First-principles data

Compound & System & Theory & Remark & Result \\
\hline
the reaction cyclo[CCH2CHCHCCHCHCH]* → cyclo[CCHCHCHCCHCHCH]* + H* on Rh(100) & - & harmonic transition-state theory on RPBE//rev-vdW-DF2 & - & log10 of the forward rate constant in s⁻¹ (200 °C) 8.0; log10 of the forward rate constant in s⁻¹ (300 °C) 8.9; log10 of the forward rate constant in s⁻¹ (400 °C) 9.5; log10 of the backward rate constant in s⁻¹ (300 °C, per site at unit coverages) 7.1 \\
Si$_{0.5}$Ge$_{0.5}$(100)(2×1) with two H per dimer (one on each atom) & etch step (*GeH)(*Si)2SiH + H(g) → (*GeH)(*Si)SiH2 + *Si• (H• breaking the Si-Si back bond), at a site with one Si that starts bonded to H at 1.49, Si at 2.35, Si at 2.36 and Ge at 2.46 Å, whose 2.36 Å bond breaks, 1.22 nm² cell & rev-vdW-DF2//r2SCAN+rVV10 & not checked against measurements; one random arrangement of the alloy & reaction energy (from the separated reactants to the product) -1.11 eV \\